DFT results

When the initial uptake of bis(cyclopentadienyl)ruthenium after the inhibitor aniline (100 Pa; a layer with a one-molecule gap in each cell wherever it stays) on bare TiN(100) versus amorphous SiO2 with 4.1 OH per nm² (precursor at 10 Pa) is calculated with transition-state theory on optB88-vdW//r2SCAN+rVV10 (no better than guessing on published processes) (remark: r2SCAN+rVV10 missed its lab check on sticking probabilities; first steps on ideal surfaces, not a film's selectivity; one patch of a glass that a learned potential made; the slab has a lower form; this approach missed its lab check on selectivity; uptake on TiN(100) is rough), the log₁₀ of the uptake-rate ratio of TiN(100) to SiO2 at 150 °C is 14.4 and the log₁₀ of the uptake-rate ratio of TiN(100) to SiO2 at 350 °C is 8.2.